trigonal AgF6GeTl in P312 by SevenNet-0 (machine-learned potential) → polycrystalline shear modulus in the Voigt-Reuss-Hill approximation 4.60 GPa, VRH Young's modulus 12.84 GPa, elastic constant C11 38.95 GPa, elastic constant C12 32.44 GPa, elastic constant C13 12.31 GPa, elastic constant C33 20.13 GPa
monoclinic AlAs2Ga5Sb4 in Pm by DFT (PBEsol) → polycrystalline shear modulus in the Voigt-Reuss-Hill approximation 32.26 GPa, VRH Young's modulus 81.23 GPa, Voigt-Reuss-Hill Poisson ratio ν_VRH 0.259, theoretical Vickers hardness (H_v, empirical model) 4.871 GPa
tetragonal ordered ZrRhSb0.5As0.5 in P-4m2 by DFT (r2SCAN) → polycrystalline shear modulus in the Voigt-Reuss-Hill approximation 66.29 GPa, VRH Young's modulus 173.8 GPa, ZrRhSb–ZrRhAs mixing energy (F-43m endmembers as reference) 23.02 meV per atom, Voigt-Reuss-Hill Poisson ratio ν_VRH 0.311, longitudinal sound speed in the polycrystalline material 5.433 km s⁻¹, shear sound speed (polycrystalline) 2.846 km s⁻¹
orthorhombic CoFe2Pt3 in Cmmm by SevenNet-0 (machine-learned potential) → polycrystalline shear modulus in the Voigt-Reuss-Hill approximation 68.68 GPa, VRH Young's modulus 187.3 GPa, Voigt-Reuss-Hill Poisson ratio ν_VRH 0.364, longitudinal sound speed in the polycrystalline material 4.538 km s⁻¹, shear sound speed (polycrystalline) 2.100 km s⁻¹, θ_D from elastic constants 296.3 K
rhombohedral Nb4Rh in R-3m by PET-OMat-S (machine-learned potential) → polycrystalline shear modulus in the Voigt-Reuss-Hill approximation 61.40 GPa, VRH Young's modulus 166.1 GPa, elastic constant C11 265.3 GPa, elastic constant C12 150.4 GPa, elastic constant C13 147.2 GPa, elastic constant C33 265.7 GPa
Mg2CdHgTe3Se in P1 by PET-OMAD-S (machine-learned potential) → polycrystalline shear modulus in the Voigt-Reuss-Hill approximation 10.69 GPa, VRH Young's modulus 29.34 GPa, highest zone-center phonon frequency of the computed cell 270.5 1/cm, Mg2CdHgTe4–Mg2CdHgSe4 mixing energy (I-4 endmembers as reference) 5.799 meV per atom, Voigt-Reuss-Hill Poisson ratio ν_VRH 0.372, longitudinal sound speed in the polycrystalline material 3.143 km s⁻¹
tetragonal Na2O4RbSb in I-42m by MACE-MPA-0 (machine-learned potential) → polycrystalline shear modulus in the Voigt-Reuss-Hill approximation 16.80 GPa, VRH Young's modulus 43.43 GPa, elastic constant C11 77.80 GPa, elastic constant C12 23.92 GPa, elastic constant C13 26.87 GPa, elastic constant C33 32.88 GPa
CsInBr3 in P-1 by PET-OMAD-S (machine-learned potential) → polycrystalline shear modulus in the Voigt-Reuss-Hill approximation 4.59 GPa, VRH Young's modulus 11.80 GPa, Voigt-Reuss-Hill Poisson ratio ν_VRH 0.286, longitudinal sound speed in the polycrystalline material 1.985 km s⁻¹, shear sound speed (polycrystalline) 1.086 km s⁻¹, θ_D from elastic constants 104.0 K
triclinic ordered Ni2BiSbAs1.5P0.5 in P1 by PET-OMat-S (machine-learned potential) → polycrystalline shear modulus in the Voigt-Reuss-Hill approximation 38.15 GPa, VRH Young's modulus 100.9 GPa, highest zone-center phonon frequency of the computed cell 284.8 1/cm, Ni2BiSbAs2–Ni2BiSbP2 mixing energy (P21 endmembers as reference) 0.523 meV per atom, Voigt-Reuss-Hill Poisson ratio ν_VRH 0.323, longitudinal sound speed in the polycrystalline material 4.134 km s⁻¹
tetragonal AcIO2Sr in I4mm by DFT (r2SCAN) → polycrystalline shear modulus in the Voigt-Reuss-Hill approximation 17.48 GPa, VRH Young's modulus 45.05 GPa, elastic constant C11 92.85 GPa, elastic constant C12 25.61 GPa, elastic constant C13 16.75 GPa, elastic constant C33 42.01 GPa
tetragonal PdSc2Zr in P4/mmm by SevenNet-0 (machine-learned potential) (remark: doubtful: it relaxed to a cell whose proportions differ from the given one's by over 8%) → polycrystalline shear modulus in the Voigt-Reuss-Hill approximation 15.71 GPa, VRH Young's modulus 43.91 GPa, elastic constant C11 96.27 GPa, elastic constant C12 61.77 GPa, elastic constant C13 64.87 GPa, elastic constant C33 75.99 GPa
chalcopyrite CdSb2Sn by DFT (r2SCAN) → polycrystalline shear modulus in the Voigt-Reuss-Hill approximation 20.13 GPa, VRH Young's modulus 52.21 GPa, elastic constant C11 60.49 GPa, elastic constant C12 33.81 GPa, elastic constant C13 34.09 GPa, elastic constant C33 59.97 GPa